Computed values

vdW-DF2 run on V10CuAu in C2/m finished: density of states within about 0.4 eV of the Fermi level = 1.226 states/eV per atom, energy of mixing from V5Au and V5Cu in the Cmmm structure = -0.621 meV/atom
rev-vdW-DF2 run on Hf3VTe8 in R-3m, rhombohedral, sheet, 1 monolayer finished: work function = 4.96 eV
BEEF-vdW run on ZrSiP2 in P1, triclinic, Te dopant on a P site (next to 1 Si), substitution level 1/14 (remark: doubtful: it includes the strain energy of another functional's geometry) finished: substitution energy = 1.78 eV
DFT-LDA run on (100)-oriented HfTa2Ge2 surface in P4/mbm, tetragonal, thickness t = 3.5 Å finished: work function = 4.76 eV
HSE06 hybrid DFT run on Pd3Tl2Se2 in R-3m, rhombohedral finished: bulk modulus = 51 GPa
DFT (PBEsol) run on (010)-oriented TiMo surface in Pmmn, orthorhombic, thickness t = 14.1 Å finished: work function = 3.61 eV
r2SCAN meta-GGA run on ordered Hf0.5Zr2.5C2 in C2/m, monoclinic finished: formation energy = -0.89 eV per atom
HSE06 hybrid DFT run on (110)-oriented Sc3Au2Cu surface in P4/mmm, tetragonal, thickness t = 7.0 Å finished: density of states within about 0.2 eV of the Fermi level = 0.597 states/eV per atom
r2SCAN meta-GGA run on CaPb3O2Po2 in Imma, orthorhombic finished: electron effective mass = 0.28 electron masses
DFT (PBEsol) run on HfTi3V2Ta4C10 in Pm, monoclinic finished: volume = 10.3 Å³ per atom
PET-MAD-S 1.6 (machine-learned potential) run on Ti2Au2AlGa3 in Fmmm, orthorhombic finished: bulk modulus = 107 GPa
DFT (PBEsol) run on Au4In3Sn3Sb2 in Cm, monoclinic, neutral Sb vacancy defect (site 2 of 2), 36 atoms per supercell finished: density of states within about 0.4 eV of the Fermi level = 0.405 states/eV per atom